Calculated properties

At the DD-PBE0 on HSE06 geometries level, Sr_{Hf}-C_{O} in ordered Hf0.5Zr0.5O2 [Pc] (polar orthorhombic phase, Hf and Zr in alternate (001) planes, charge +1, spin 1/2, on the O site with 2 Hf and 2 Zr at a mean 2.19 Å, about C1 symmetry, nucleus: O with 1 Hf at 2.06 Å, 2 Zr at 2.11 to 2.26 Å and 1 Sr at 2.45 Å, 2.78 Å from the atom with the most spin) (remark: this charge is never the stable one) shows an isotropic ¹⁷O HFCC of -15.5 MHz, an anisotropic ¹⁷O hyperfine coupling constant b (A∥ = a + 2b) of -5.21 MHz and a spin density integrated over the atom's Voronoi cell of 0.036 electrons.
At the HSE06 level, Zr_{Al}-Hf_{Al} in sapphire (aluminium oxide) (charge -1, spin 1/2, about C1 symmetry, nucleus: O with 2 Al at 1.74 to 1.82 Å, 1 Hf at 2.09 Å and 1 Zr at 2.11 Å, 2.11 Å from the atom with the most spin) shows an isotropic ¹⁷O HFCC of 1.68 MHz, an anisotropic ¹⁷O hyperfine coupling constant b (A∥ = a + 2b) of -3.73 MHz, a C_Q(¹⁷O) of -2.30 MHz, a quadrupole asymmetry parameter of 0.42, a spin density integrated over the atom's Voronoi cell of 0.051 electrons and a p-orbital spin population in the atom's PAW sphere of 0.013 electrons.